Computed values

tetragonal GeLi₂PbSe₄(100) [No. 121] (3.4 Å thick layer) was studied in DFT (r2SCAN), where its E_vac − E_VBM equals 5.95 eV.

The (100) surface of GeSc2Te4 [I-4m2] (8.7 Å film) was studied in DFT (PBEsol), where its E_vac − E_VBM equals 4.68 eV.